formula  space group  case  theory  density of states within about 0.4 eV of the Fermi level [states/eV per atom]
Sr₂Ni₄SnAs₃  No. 115  Bi-for-Sn substitution, 1 in 4  optB88-vdW  0.638
IrPdCuGa  No. 216  -  GAM  0.446
Ta₅Nb₃C₄  No. 8  neutral Nb monovacancy (site 1 of 3), 36-atom cell  HISS  0.237
RhPdCuIn  No. 216  -  DFT (PBEsol)  0.348